DFT (PBEsol) predicts that orthorhombic CoZr3Ge2 (Pnma) (remark: without LO-TO splitting) has an ω_max(Γ) of 293 cm^-1.
DFT (PBEsol) gives orthorhombic IrZrHf2N (Cmcm) (remark: without LO-TO splitting) an ω_max(Γ) of 510 cm^-1.
DFT (PBEsol) gives cubic RhMnTe (F-43m) (remark: without LO-TO splitting) an ω_max(Γ) of 207 cm^-1.
SevenNet-0+D3(BJ) (machine-learned potential) gives In7GaSe5S3 (Pm) (remark: without LO-TO splitting) an ω_max(Γ) of 272 cm^-1.
DFT (PBEsol) predicts that tetragonal Bi2AuCa (I4/mmm) (remark: without LO-TO splitting) has an ω_max(Γ) of 173 cm^-1.
PET-OMAD-S (machine-learned potential) gives trigonal Sn2GeSe3 (P3m1) (remark: without LO-TO splitting) an ω_max(Γ) of 165 cm^-1.
SevenNet-0 (machine-learned potential) predicts that tetragonal InBa4O (I41/a) (remark: without LO-TO splitting) has an ω_max(Γ) of 196 cm^-1.
SevenNet-0 (machine-learned potential) gives tetragonal Ga2MoTi2 (P4/mbm) (remark: without LO-TO splitting) an ω_max(Γ) of 294 cm^-1.
DFT (PBEsol) gives CsRbSb2S4 (C2) (remark: without LO-TO splitting) an ω_max(Γ) of 334 cm^-1.
PET-OMAD-S (machine-learned potential) gives monoclinic Sc4N2Se3 (C2/m) (remark: without LO-TO splitting) an ω_max(Γ) of 701 cm^-1.
DFT (PBEsol) gives tetragonal Al3Fe4Mn (P4/mmm) (remark: without LO-TO splitting) an ω_max(Γ) of 369 cm^-1.
DFT (PBEsol) predicts that tetragonal ordered Hf0.2Zr0.8Zn (P4/mmm) (remark: without LO-TO splitting) has an ω_max(Γ) of 199 cm^-1.
DFT (PBEsol) gives hexagonal In6Ag3Ba2 (P-62m) (remark: without LO-TO splitting) an ω_max(Γ) of 158 cm^-1.
DFT (PBEsol) predicts that Li4IrO4 (I4/m) (remark: not the ground state; without LO-TO splitting) has an ω_max(Γ) of 714 cm^-1.
PET-OMat-S (machine-learned potential) gives tetragonal CuAgSc4 (P4/mmm) (remark: without LO-TO splitting) an ω_max(Γ) of 190 cm^-1.
DFT (PBEsol) predicts that Pd3AsSe (C2/m) (remark: without LO-TO splitting) has an ω_max(Γ) of 274 cm^-1.